Simulation summary

LAK on r2SCAN geometries gives an O atom (bonded to 4 In; 4.00 Å from the defect) at interstitial H (charge -1; as H on metal; nearest metals In at 1.8 Å, In at 2.0 Å, In at 3.1 Å, In at 3.2 Å and In at 3.2 Å) in In2O3 in the amorphous state (remark: such values missed their lab check; a learned potential made the glass; usually not the lowest form at this charge) a ¹⁷O quadrupole coupling C_Q (eQV_zz/h) of 2.79 MHz.

HSE06 gives the (Cl_O + Nb_Zr) complex in monoclinic zirconium oxide (No. 14) (charge -1, spin 1/2, on the O site with 3 Zr at a mean 2.09 Å, about C1 symmetry, nucleus: Zr with 7 O at 2.11 to 2.31 Å, 3.02 Å from the atom with the most spin) (remark: hardly checked against measurements for such a metal; the isotropic part is numerically unsure by about 3 MHz; the isotropic part lacks core polarization) a ⁹¹Zr Fermi contact term A_iso of -6.99 MHz.

ωB97M-V//ωB97X-D3(BJ) predicts that the gas-phase reaction Nb(OH)2Cl3 + H2O → Nb(OH)3Cl2 + HCl has an Eckart tunnelling factor κ at 100 °C for the highest TS of 1.1, an Eckart tunnelling factor κ at 200 °C for the highest TS of 1.1, an Eckart tunnelling factor κ at 300 °C for the highest TS of 1.1 and an Eckart tunnelling factor κ at 400 °C for the highest TS of 1.

harmonic transition-state theory on rev-vdW-DF2 predicts that the decomposition of chemisorbed or physisorbed SiClCH3 to surface-bound SiCH3 and Cl on Si/Ti-terminated Ti5Si3(0001) (remark: this method missed its lab check on barriers; the program warned about an electronic state; the barrier may be too low, as DFT didn't follow the whole path; the saddle is mainly another motion than the bond's breaking) has a log10 of the forward rate constant in s⁻¹ at 200 °C of 11.0, a log10 of the forward rate constant in s⁻¹ at 300 °C of 11.5, a log10 of the forward rate constant in s⁻¹ at 400 °C of 11.8 and a lg(k_rev/s⁻¹) at 300 °C, site-normalised, unit coverages of 1.9.